Simulation summary

[r2SCAN] trigonal LiBiHgF6 in #163: hole effective mass in the ab plane = 1.8 m_e, hole effective mass along [001] = 1.3 m_e
[r2SCAN] triclinic Tl2B4O7 in #2: hole effective mass at 20° from the a axis = 2.0 m_e, hole effective mass at 16° from the c* axis = 2.5 m_e, effective mass of holes at 12° to the b-axis = 8.5 m_e
[r²SCAN+rVV10] monoclinic PbYbBr4 in #10: m*h,b = 18 m_e
[r²SCAN+rVV10] Cs2ReI2Br4 in I4/mmm: hole effective mass in the ab plane = 2.7 m_e, hole effective mass along [001] = 2.2 m_e
[r²SCAN+rVV10] trigonal Pr2GeBrCl in #156: hole effective mass in the ab plane = 0.79 m_e, hole effective mass along [001] = 11 m_e
[r²SCAN+rVV10] Na4SiSe4 in Pnma: hole effective mass along a = 1.6 m_e, m*h,b = 2.0 m_e, hole effective mass along [001] = 4.1 m_e
[r²SCAN+U+rVV10] triclinic CuNi2Br6 in #2: effective hole mass along a direction tilted 2° from the normal to the b–c plane = 0.70 m_e, effective mass of holes at 18° to the ac-plane normal = 5.1 m_e, hole band mass in a direction inclined at 10° to [001] = 7.2 m_e
[r2SCAN] triclinic K2SrF6 in #2: effective mass of holes at an angle of 16° to [1−11] = 3.0 m_e, effective mass of holes at an angle of 9° to [111] = 22 m_e
[r2SCAN] monoclinic Rb2BaZn2O4 in #12: m*h,b = 2.1 m_e, hole band mass in a direction inclined at 4° to [001] = 2.2 m_e, effective hole mass along a direction tilted 4° from the normal to the b–c plane = 5.0 m_e
[r2SCAN] Ca3Ce2ThN6 in C2/m: m*h,b = 2.1 m_e, hole effective mass at 11° from the c* axis = 3.4 m_e, hole effective mass at 11° from the a axis = 8.6 m_e
[r²SCAN+U+rVV10] Rb3MoO4 in Pmn21: hole effective mass along a = 22 m_e, hole effective mass along [001] = 32 m_e, m*h,b = 32 m_e
[r²SCAN+rVV10] orthorhombic Cs3AuI2 in #71: m*h,b = 1.1 m_e, hole effective mass along a = 4.8 m_e